## bcc Ta, point defect Nb_Ta, sublattice concentration 1/32
GGA-PBEsol results
ΔE_sub: -0.02 eV

## cubic BaSnO3 (Pm-3m, No. 221), point defect Sb_Sn, sublattice concentration 1/8
GGA-PBE results
remark: doubtful
ΔE_sub: 0.52 eV

## ZrMoS3Te (P3m1, No. 156), point defect Ta_Zr, sublattice concentration 1/4
PW91 results
remark: doubtful: it includes the strain energy of another functional's geometry
ΔE_sub: 1.01 eV

## GaAl4As5 (Cm, No. 8), point defect Si_As (next to 3 Al and 1 Ga), sublattice concentration 1/15
r²SCAN results
remark: doubtful: it includes the strain energy of another functional's geometry
ΔE_sub: 2.27 eV

## NbW3S8 (P-6m2, No. 187), point defect Se_S (site 3 of 4), sublattice concentration 1/24
SevenNet-l3i5 (machine-learned potential) results
remark: doubtful: it includes the strain energy of another functional's geometry
ΔE_sub: 0.41 eV

## TiNbC2 (R-3m, No. 166), point defect Mo_Ti, sublattice concentration 1/7
LDA results
remark: doubtful: it includes the strain energy of another functional's geometry
ΔE_sub: 1.82 eV

## CrN (I4/mmm, No. 139), point defect O_N, sublattice concentration 1/16
GGA-PBEsol results
ΔE_sub: -1.74 eV

## Zn6S2Se3Te (P3m1, No. 156), point defect As_Se (site 1 of 3), sublattice concentration 1/9
GGA-PBEsol results
ΔE_sub: 1.78 eV

## rock-salt YSe, point defect P_Se, sublattice concentration 1/16
SevenNet-l3i5 (machine-learned potential) results
ΔE_sub: -0.30 eV

## Si3C2Ge (I-4m2, No. 119), point defect As_Ge, sublattice concentration 1/5
r²SCAN results
ΔE_sub: -0.19 eV

## NbTe2, point defect Ta_Nb in a sheet, sublattice concentration 1/12
PET-OMAD-S (machine-learned potential) results
ΔE_sub: 0.28 eV

## CsAgF3 (I4/mcm, No. 140), point defect Ba_Cs, sublattice concentration 1/6
r²SCAN results
ΔE_sub: -4.22 eV

## CdZnSeTe (P3m1, No. 156), Zn-site vanadium (next to 1 Se and 3 Te), sublattice concentration 1/8
MACE-MPA-0 (machine-learned potential) results
ΔE_sub: 1.49 eV

## Ge3Si3N8 (R-3m, No. 166), point defect Ga_Si, sublattice concentration 1/6
PET-OMAD-S (machine-learned potential) results
ΔE_sub: 3.60 eV

## HfNbAl6 (C2/m, No. 12), point defect Ge_Al (next to 8 Al, 3 Hf and 1 Nb), sublattice concentration 1/18
GGA-PBE results
ΔE_sub: 0.14 eV

## Ga4Al3As7 (P1), Se substituting for As (site 6 of 7), 1 in 14
PET-OMat-S (machine-learned potential) results
ΔE_sub: -0.16 eV